formula & symmetry & system & method & remark & result & measured \\
\hline
wurtzite gallium arsenide & - & uniaxially strained by -0.8% along [1-100] & PBEsol & - & lowest zone-center optical phonon frequency (negative if imaginary) 52.53 cm-1 & - \\
InGa2AlO6 & R3, #146 & -1% equibiaxial strain in (0001) & MACE-MPA-0+D3(BJ) (machine-learned potential) & - & strain energy 2.721 meV atom⁻¹; average in-plane stress (tensile positive) -4.361 GPa & - \\
InB2Sb2As & Imm2, #44 & - & PBEsol & - & volume per atom 20.7 Å3/atom & - \\
B2 MgPd & - & - & r2SCAN & - & density of electronic states g(E) within roughly 0.2 eV on either side of the Fermi level 0.430 states/eV per atom; mean carrier speed at the Fermi energy 8.348 10⁵ m/s & - \\
RbGaH4 & I-4m2, #119 & - & PBEsol & - & volume per atom 16.1 Å3/atom & - \\
ordered Ge0.25Si0.75 & R3m, #160 & +1% equibiaxial strain in (0001) & GFN1-xTB (tight binding) & - & volume per atom 22.9 Å3/atom & - \\
LaIrP & I41md & -2.25% biaxial strain in the (110) plane, other dimensions held & PBEsol & - & calculated bandgap 0.00 eV & unstrained LaIrP (I41md): band gap = 0 eV (a metal, no gap) \\
Hf2NbCN2 & P-3m1 & - & PBE & - & formation energy -1.29 eV/atom & - \\
Bi2RuFeO6 & R3, #146 & +1.2% equibiaxial strain in (0001) & MACE-MPA-0 (machine-learned potential) & not the ground state & volume per atom 13.2 Å3/atom & - \\
WMoRhCo & Pmmm, #47 & at 7.5 gigapascals & PBE & - & volume per atom 13.6 Å3/atom & - \\
CsRbSr2Cl6 & Amm2 & -0.5% biaxial strain in the (001) plane & r2SCAN & - & longest center-to-vertex distance in the Sr coordination polyhedron 2.923 Å; perpendicular strain ε_⊥ along the (001) normal 0.783 % & - \\
ordered Zr0.4Ti0.6N & C2/m, #12 & - & SevenNet-l3i5 (machine-learned potential) & - & volume per atom 10.7 Å3/atom & - \\
CoNiB & Fmmm & - & PBEsol & - & longest center-to-vertex distance in the B coordination polyhedron 2.111 Å & - \\
Cu2In2SnSb & P-4m2, #115 & - & PBE & - & density of electronic states g(E) within roughly 0.2 eV on either side of the Fermi level 0.332 states/eV per atom & - \\
TiRu3O8 & Immm, #71 & +1.6% biaxial strain in (001), no Poisson relaxation & PET-OMat-S (machine-learned potential) & - & strain energy 9.991 meV atom⁻¹; average in-plane stress (tensile positive) 8.902 GPa & - \\
CdZn5S6 & P3m1, #156 & +3% biaxial strain in (0001), no Poisson relaxation & PBE & - & hole conductivity effective mass (directional harmonic mean) 0.510 m_0; strain energy 16.14 meV atom⁻¹; average in-plane stress (tensile positive) 4.037 GPa & - \\